DFT results

When Al4AsP2Sb (Amm2) is calculated with PBE (remark: doubtful), the static dielectric constant is 11.7. When cubic CdNa₆Br₈ (No. 225) is calculated with PBEsol, the static dielectric constant is 6.4.